{"formula": "gas-phase dissociative electron attachment e⁻ + NbMe → Nb + CH3⁻", "xc": "B2GP-PLYP-D3(BJ)//ωB97X-D3(BJ)", "remark": "not checked against measurements", "thermochemical onset at 0 K [eV]": 2.60}
{"formula": "dissociative electron attachment to gas-phase ReO(OH) yielding Re(OH)⁻ + O", "xc": "ωB97M-V//ωB97X-D3(BJ)", "remark": "not checked against measurements", "thermochemical onset at 0 K [eV]": 5.84}
{"formula": "gas-phase dissociative ionization e⁻ + HfCp(OMe)2 → Hf(OMe)2⁺ + Cp + 2 e⁻", "xc": "r2SCAN-D4//ωB97X-D3(BJ)", "remark": "not checked against measurements", "thermochemical onset at 0 K [eV]": 10.25}
{"formula": "gas-phase dissociative ionization e⁻ + Me-amd → CH3NC(CH3)N + CH3⁺ + 2 e⁻", "case": "parent molecule: the neutral radical of the N,N'-dimethylacetamidinato ligand", "xc": "r2SCAN-D4//ωB97X-D3(BJ)", "remark": "not checked against measurements", "thermochemical onset at 0 K [eV]": 13.05}
{"formula": "O atom loss on electron ionization of gaseous Mo(O)H2 leaving a rearranged MoH2⁺ cation and 2 free electrons", "xc": "B2GP-PLYP-D3(BJ)//ωB97X-D3(BJ)", "remark": "not checked against measurements", "thermochemical onset at 0 K [eV]": 13.60}
{"formula": "the gas-phase dissociative ionization e⁻ + GeF3I → GeF3 + I⁺ + 2 e⁻", "xc": "r2SCAN-D4//ωB97X-D3(BJ)", "remark": "not checked against measurements", "thermochemical onset at 0 K [eV]": 13.07}
{"formula": "gas-phase ion-pair formation e⁻ + Hf(NMe2)(OH)3 → Hf(OH)3⁺ + NMe2⁻ + e⁻", "xc": "PBE0-D3(BJ)//ωB97X-D3(BJ)", "remark": "not checked against measurements", "thermochemical onset at 0 K [eV]": 9.83}
{"formula": "dissociative attachment process e + PbBr2 → Br⁻ + PbBr in the gas phase", "xc": "r2SCAN-D4//ωB97X-D3(BJ)", "remark": "not checked against measurements", "thermochemical onset at 0 K [eV]": -0.34}